non-crystalline In-Zn oxide of metal composition In:Zn = 2:1, O atom (bonded to 2 In and 1 Zn at 2.04 to 2.12 Å), defect-free, quenched sample 4 | LAK on r²SCAN geometries (remark: such values missed their lab check; a learned potential made the glass; the sign means little, as η is near 1) | quadrupole coupling C_Q of ¹⁷O: 4.57 MHz
the gas-phase protolysis TaH(CH3)3Cl + H2 → TaH2(CH3)3 + HCl | ωB97M-V//ωB97X-D3(BJ) (remark: this method missed its lab check on transition metals' reaction enthalpies) | reaction enthalpy at 298 K: 164.5 kJ/mol | Gibbs energy of reaction at 100 °C and 1 bar: 149.4 kJ/mol | Gibbs energy of reaction at 200 °C and 1 bar: 145.8 kJ/mol | Gibbs energy of reaction at 300 °C and 1 bar: 142.3 kJ/mol | Gibbs energy of reaction at 400 °C and 1 bar: 139.0 kJ/mol
beta-trisilicon tetranitride, substitutional palladium on the silicon site, charge +1, spin 1/2, about Cs symmetry, nucleus: Pd with 4 N at 1.83 to 1.98 Å, part of the defect and with the most spin | DD-PBE0 on HSE06 geometries | net spin on the atom (in its Voronoi cell): 0.338 electrons
zinc blende cadmium(II) telluride, complex of a cadmium monovacancy and interstitial hydrogen, charge +1, atom: Te with 3 Cd at 2.77 to 2.80 Å, 2.6 Å from the defect | r2SCAN | Bader charge of Te (ground state): -0.55 e | change in the Bader charge of Te (from the perfect crystal): 0.05 e
surface step MoO₂Br₂* + H* → MoO₂Br* + HBr* on Si-terminated tetragonal MoSi₂(112) with 7.3 H per nm² already adsorbed, 1.24 nm² cell | optB88-vdW//rev-vdW-DF2 (remark: the same calculation in rev-vdW-DF2 missed its lab check on clean surfaces' barriers; the surface itself rearranges; the layer rearranges into a higher form than its reference, and a lower one may exist) | activation barrier from the separately adsorbed reactants: 1.36 eV
Ru(0001) with a quarter monolayer of atomic oxygen adsorbed at hcp hollows in a (2×2) arrangement, surface Ru atom (bonded to 9 Ru, and to C and O of the adsorbate; 1.2 Å below the adsorbate-free surface's top heavy atom; one of 3 alike) beside intact adsorbed Co(CO)3(NO), coverage 0.99 per nm² | PBEsol ΔSCF on r²SCAN+rVV10 geometries (remark: its lab check passed, but had no case like this) | core-level Ru 3d5/2 binding energy (from the Fermi level, calibrated to one measured line): 279.82 eV | core-level Ru 3d5/2 binding-energy shift (relative to the substrate's own line): -0.17 eV
α-aluminum(III) oxide, substitutional bismuth on the aluminum site, charge +2 | r2SCAN | distance from Bi to O (the 3 nearest O): 2.02 Å | stretching force constant between Bi and O (the 3 nearest O): 17.9 eV/Å² | distance from Bi to O (the 4th to 6th nearest O): 2.12 Å | stretching force constant between Bi and O (the 4th to 6th nearest O): 9.8 eV/Å²
gas-phase proton-transfer reaction Ta(CH₃)₃Cl₂ + HI → Ta(CH₃)₂Cl₂I + CH₄ | transition-state theory with Eckart tunneling on ωB97M-V//ωB97X-D3(BJ) (remark: this method missed its lab check on rates) | log10 of the rate constant in cm³ molecule⁻¹ s⁻¹ (100 °C, high-pressure limit): -19.4 | log10 of the rate constant in cm³ molecule⁻¹ s⁻¹ (200 °C, high-pressure limit): -18.2 | log10 of the rate constant in cm³ molecule⁻¹ s⁻¹ (300 °C, high-pressure limit): -17.4 | log10 of the rate constant in cm³ molecule⁻¹ s⁻¹ (400 °C, high-pressure limit): -16.7
O absorbed interstitially just under the Si-terminated TaSi₂(10-12) surface, the most weakly bound atom of an adsorbed layer of 9.8 O atoms/nm² (10 per cell), with the others left on the surface, most stable site 2.15 to 4.3 Å deep | RPBE on rescaled rev-vdW-DF2 geometries (remark: the same calculation in rev-vdW-DF2 missed its lab check on pure metals; reference state: metastable, as a structure with one of the layer's atoms under the surface lies lower) | energy relative to O on the surface: 2.98 eV
one excess Mo atom in hydrogenated a-SiCN at 21 at.% H, charge 0, mean over cells | r2SCAN (remark: not checked against measurements; the glass is a bond-switching model; the guest binds to a flaw of the glass in some cells; a lower path may be missing; the glass settles at the lowest site, which raises the barrier) | barrier to migrate 10 Å from its lowest site: 5.53 eV
non-crystalline In-Zn oxide of metal composition In:Zn = 1:1, In atom (bonded to 6 O; 2.49 Å from the defect) at interstitial H (charge -1; as a hydroxyl; nearest metals In at 2.5 Å, In at 2.7 Å, In at 2.8 Å, In at 2.8 Å and In at 3.1 Å) | LAK on r²SCAN geometries (remark: such values missed their lab check, which had only other elements; a learned potential made the glass; it may ionize in a larger cell; metals trap two of the electrons, and in HSE06 such forms are almost never as stable as charge +1) | quadrupole coupling C_Q of ¹¹⁵In: 187 MHz
the reaction AlH(CH3)2* → Al(CH3)2* + H* on Al/Sc-terminated Al3Sc(111) precovered with 8.6 Br per nm², 1.16 nm² cell | harmonic transition-state theory on optB88-vdW//rev-vdW-DF2 (remark: the same calculation in rev-vdW-DF2 missed its lab check on clean surfaces' barriers; the saddle has no imaginary mode on a rigid slab) | log10 of the forward rate constant in s⁻¹ (200 °C): 12.7 | log10 of the forward rate constant in s⁻¹ (300 °C): 12.6 | log10 of the forward rate constant in s⁻¹ (400 °C): 12.6
antiparallel bilayer of H-WTe2 on GaS in AbbA CbC stacking, sites lettered from the bottom, anions in capitals, strained to a common lattice | optB86b-vdW (remark: not checked against measurements; sensitive to the choice of valence shells) | energy relative to AbbA BaB stacking: 14.38 meV per unit cell | interlayer spacing between the facing atomic planes: 3.359 Å
an N vacancy with added F near the interface of Si3N4 on the polar faces of GaN, 1.2 Å into the amorphous Si3N4 from interface 1, the Ga face, (0001), of GaN against Si3N4 | TASK (remark: one site in one model; shallow levels aren't counted) | stable charge with the Fermi level at the VBM of GaN: 2 e | stable charge with the Fermi level at the CBM of GaN: 0.00 e
Ru(GeCl₃)₂(CO)₄(cr), molecular crystal, space group P21/c, 2 formula units per primitive cell | rev-vdW-DF2 (remark: this method missed its lab check on differences between like compounds; this functional's sublimation energies depend on the pseudopotentials) | static sublimation energy (no vibrations): 118.0 kJ/mol | sublimation enthalpy at 298 K: 112.2 kJ/mol | energy to separate the crystal into unrelaxed molecules: 120.9 kJ/mol | energy change of a free molecule on relaxing from its shape in the crystal: -2.9 kJ/mol
Pd₂Si (dipalladium silicide) in P-62m, #189, interstitial iridium | RPBE on r²SCAN geometries (remark: not checked against measurements; it pushes an atom of Pd off its site) | solution energy (against bulk Ir): 0.45 eV